First-principles data

Compound & Space group & Functional & Cell volume per atom [Å^3/atom] \\
\hline
Ga2Rh2TcLa & Cmmm, #65 & r2SCAN meta-GGA & 17.8 \\